* clean molybdenum (110) surface, reaction Ru(tmm)(CO)3 → Ru(tmm)(CO)3* (between the inhibitors; Ru(tmm)(CO)3 = tricarbonyl(trimethylenemethane)ruthenium) at a full inhibitor layer of (dimethylamino)trimethylsilane (bound by SiMe3(NMe2) → SiC5H14N* + ½ H2; 2.0 per nm²), A = 1.54 nm² per cell: optB88-vdW//r2SCAN+rVV10 (remark: not checked against measurements; the inhibitors move aside, over an unknown barrier) reaction energy from the separated reactants to the adsorbed products -4.05 eV
* breakdown of Co(CO)2 already adsorbed on Al/Co-terminated CoAl(110) into Co(CO)* and CO*: optB88-vdW//rev-vdW-DF2 (remark: this method puts whole depositions too far uphill) surface reaction energy ΔE, each adsorbate in its own cell 0.09 eV
* elementary step cyclo[C(CH3)CH2CH2CH2CH]* → cyclo[C(CH3)CH2CH2CHCH]* + H* on ScSi(010) (Sc/Si termination, lattice parameters c < a < b): optB88-vdW//rev-vdW-DF2 (remark: not checked against measurements; the program warned about an electronic state) surface reaction energy ΔE, each adsorbate in its own cell -0.26 eV
* bare TiN(100), reaction MoF6 → MoF5* + F* at a full inhibitor layer of 3-hexyne (bound by hexyne → C6H9* + ½ H2; 2.8 per nm²), less one molecule per cell,, 1.78 nm² cell: optB88-vdW//r2SCAN+rVV10 (remark: not checked against measurements; its electronic state is in doubt) reaction energy from the separated reactants to the adsorbed products -5.86 eV